DFT results

Formula; System; Theory; Remark; Result
amorphous In-Ga-Zn oxide (In:Ga:Zn = 1:3:2); "O atom (bonded to 1 Ga and 2 Zn; 3.84 Å from the defect) at interstitial H (charge +1; as a hydroxyl; nearest metals Zn at 2.4 Å, In at 2.5 Å, Zn at 2.6 Å, Ga at 2.8 Å and Zn at 3.5 Å)"; HSE06 on r²SCAN geometries; "such values missed their lab check; a learned potential made the glass"; quadrupole coupling C_Q of ¹⁷O 4.62 MHz
amorphous In-Ga-O with In:Ga = 2:1; "O atom (bonded to 4 In; 2.61 Å from the defect) at two interstitial H from a split H2 (charge 0; as one H on metal and a hydroxyl; the metals nearest to either H are In at 1.8 Å, Ga at 2.6 Å, In at 2.7 Å, In at 2.7 Å and In at 2.8 Å)"; r2SCAN; "such values missed their lab check; a learned potential made the glass; the sign means little, as η is near 1"; "quadrupole coupling C_Q of ¹⁷O -2.93 MHz; field-gradient asymmetry η 0.97"
amorphous In-Zn-O with In:Zn = 1:2; "O atom (bonded to 4 Zn; 3.15 Å from the defect) at an O vacancy (charge +2; the missing O was bonded to 5 Zn; nearest metals Zn at 2.0 Å, Zn at 2.1 Å, Zn at 2.1 Å, Zn at 2.5 Å and Zn at 2.5 Å)"; LAK on r²SCAN geometries; "such values missed their lab check; a learned potential made the glass; includes a lasting rearrangement of the glass"; quadrupole coupling C_Q of ¹⁷O 2.54 MHz
amorphous Ga-Zn oxide (Ga:Zn = 1:5); "O atom (bonded to 4 Zn; 3.72 Å from the defect) at an O vacancy (charge +2; the missing O was bonded to 4 Zn; nearest metals Zn at 2.1 Å, Zn at 2.4 Å, Zn at 2.5 Å, Zn at 2.5 Å and Zn at 3.0 Å)"; HSE06 on r²SCAN geometries; "such values missed their lab check; a learned potential made the glass"; quadrupole coupling C_Q of ¹⁷O -1.66 MHz